[r2SCAN] Pr3Ni13B2 (space group P6/mmm): average Bader volume per Pr atom = 18.0 Å3, average Bader volume per Ni atom = 12.8 Å3, average Bader volume per B atom = 7.9 Å3